Within rMS-RPBEl, a neutral Li vacancy (site 2 of 2) in Li2MgIrO4 [P2/m] (32-atom cell, from the pure elements) (remark: doubtful: it includes the strain energy of another functional's geometry) is found to have a formation energy of 3.23 eV.
Within rev-vdW-DF2, a neutral H interstitial in Ru2NiB2 [P4/mbm] (40-atom cell, from the pure elements) (remark: doubtful: it includes the strain energy of another functional's geometry) is found to have a formation energy of 0.65 eV.
A V_O⁰ center (next to 2 Ge) in Ge3N4O2Si [P1, triclinic] (30-site supercell, all Δμ = 0 relative to the elemental phases) was studied in HSE06 (remark: doubtful: it includes the strain energy of another functional's geometry), where its formation energy equals 3.49 eV.
Within PBEsol, a V_Al⁰ center (next to 1 As and 3 P) in Al3As2GaP2 [P3m1, trigonal] (32-site supercell, all Δμ = 0 relative to the elemental phases) (remark: doubtful) is found to have a formation energy of 4.51 eV.
Within HSE06, a V_Al⁰ center (site 1 of 2) in Al4CoIrNi2 [I4mm, tetragonal] (32-site supercell, all Δμ = 0 relative to the elemental phases) (remark: doubtful: it includes the strain energy of another functional's geometry) is found to have a formation energy of 2.70 eV.
A V_Pd⁰ center (site 2 of 2) in Pd2S3Se [Pc, monoclinic] (24-site supercell, all Δμ = 0 relative to the elemental phases) was studied in rVV10, where its formation energy equals 1.47 eV.
Within r2SCAN+rVV10, a Mn_Au⁰ center (site 2 of 3) in Au5Cu2Mn [Pbam, orthorhombic] (32-site supercell, all Δμ = 0 relative to the elemental phases) (remark: doubtful: it includes the strain energy of another functional's geometry) is found to have a formation energy of -0.36 eV.
A neutral H interstitial in Sr3Bi2 [R-3c] (30-atom cell, Bi-rich) was studied in r2SCAN+rVV10 (remark: doubtful: it includes the strain energy of another functional's geometry), where its formation energy equals 0.76 eV.
A neutral Al interstitial in Ga5AlSb6 [Pm] (24-atom cell, from the pure elements) was studied in PBEsol (remark: doubtful), where its formation energy equals 1.38 eV.
A neutral Cu vacancy in KCuH2 [C2/m] (32-atom cell, from the pure elements) was studied in PBEsol, where its formation energy equals 1.41 eV.
Within PBEsol, a V_Au⁰ center (site 3 of 3) in Au3Pd [Pmm2, orthorhombic] (palladium-rich, 32 atoms/cell) is found to have a formation energy of 1.01 eV.
Within r²SCAN, a V_S⁰ center in CuS4Sn2 [Fd-3m, cubic] (28-site supercell, all Δμ = 0 relative to the elemental phases) is found to have a formation energy of 0.91 eV.
Within r2SCAN+SOC, a V_Sr⁰ center (9-fold site) in Ge2SbSr5 [Fmmm, orthorhombic] (32-site supercell, all Δμ = 0 relative to the elemental phases) (remark: doubtful: it includes the strain energy of another functional's geometry) is found to have a formation energy of 1.70 eV.
A V_Au⁰ center (site 2 of 4) in Au8Ca3Si3 [P-1, triclinic] (28-site supercell, all Δμ = 0 relative to the elemental phases) was studied in HSE06 (remark: doubtful: it includes the strain energy of another functional's geometry), where its formation energy equals 1.07 eV.
Within PET-OMat-S (machine-learned potential), a V_Ti⁰ center in Ta5Ti2 [I4/mmm, tetragonal] (tantalum-rich, 35 atoms/cell) (remark: doubtful: the cell's symmetry or starting geometry may have kept it from a lower structure) is found to have a formation energy of 1.33 eV.
Within PBEsol+D3, a neutral In vacancy in Ba2In2O5 [C2/c] (36-atom cell, from the pure elements) (remark: doubtful: it includes the strain energy of another functional's geometry) is found to have a formation energy of 6.75 eV.
Within r²SCAN, a neutral Kr interstitial in GaAlAs2 [P1] (24-atom cell, from the pure elements) (remark: doubtful: it includes the strain energy of another functional's geometry) is found to have a formation energy of 6.12 eV.
A neutral Te vacancy in Pd2NiTe6 [P-31m] (27-atom cell, from the pure elements) was studied in HSE06 (remark: doubtful: it includes the strain energy of another functional's geometry), where its formation energy equals 1.07 eV.
Within PBEsol, an Ir_Fe⁰ center in Fe3IrSc2 [R-3m, rhombohedral] (24-site supercell, all Δμ = 0 relative to the elemental phases) is found to have a formation energy of -0.74 eV.
Within r2SCAN+rVV10, a V_S⁰ center (site 3 of 4) in STeW [Cm, monoclinic] (24-site supercell, all Δμ = 0 relative to the elemental phases) is found to have a formation energy of 3.57 eV.
A Mo_Ni⁰ center in MoNiRu2 [P4/mmm, tetragonal] (32-site supercell, all Δμ = 0 relative to the elemental phases) was studied in AM05 (remark: doubtful: it includes the strain energy of another functional's geometry), where its formation energy equals 0.55 eV.
A V_Pd⁰ center (next to 2 Au, 6 Pd and 4 Zn) in Au2Pd5Zn2 [C2/m, monoclinic] (36-site supercell, all Δμ = 0 relative to the elemental phases) was studied in PBEsol, where its formation energy equals 1.11 eV.
Within r²SCAN, a Hf_Y⁰ center in HfIr3Y2 [P4/mmm, tetragonal] (24-site supercell, all Δμ = 0 relative to the elemental phases) is found to have a formation energy of 0.10 eV.
Within MACE-MPA-0 (machine-learned potential), a neutral Cu-on-Sn antisite in ZrCu2Sn [P63/mmc] (32-atom cell, from the pure elements) is found to have a formation energy of 0.55 eV.
Within PET-OMAD-S (machine-learned potential), a V_Hf⁰ center (site 4 of 4) in Al4CHf8N3 [P-3m1, trigonal] (48-site supercell, all Δμ = 0 relative to the elemental phases) is found to have a formation energy of 3.08 eV.
Within r2SCAN+D3(BJ), a neutral C interstitial in CaCO3 [P-1] (30-atom cell, from the pure elements) is found to have a formation energy of 4.12 eV.
Within PBEsol, a V_O⁰ center in FHNiO [R3m, rhombohedral] (28-site supercell, all Δμ = 0 relative to the elemental phases) is found to have a formation energy of 3.82 eV.
Within MACE-MPA-0 (machine-learned potential), a neutral Cu vacancy in MnAu5Cu [P4/mmm] (28-atom cell, from the pure elements) is found to have a formation energy of 0.49 eV.
A v_V⁰ center in Ru2VZn [Fm-3m, cubic] (32-site supercell, all Δμ = 0 relative to the elemental phases) was studied in N12 (remark: doubtful: it includes the strain energy of another functional's geometry), where its formation energy equals 4.09 eV.
Within HSE06, an As_In⁰ center (site 4 of 4) in As5Ga4In4P3 [Pm, monoclinic] (32-site supercell, all Δμ = 0 relative to the elemental phases) (remark: doubtful: it includes the strain energy of another functional's geometry) is found to have a formation energy of 1.83 eV.
A V_B⁰ center in BGa3N2P2 [P3m1, trigonal] (32-site supercell, all Δμ = 0 relative to the elemental phases) was studied in HSE06 (remark: doubtful: it includes the strain energy of another functional's geometry), where its formation energy equals 3.47 eV.
Within optPBE-vdW, a W_Hf⁰ center in Ga2Hf2W [P4/mbm, tetragonal] (30-site supercell, all Δμ = 0 relative to the elemental phases) (remark: doubtful: it includes the strain energy of another functional's geometry) is found to have a formation energy of 1.05 eV.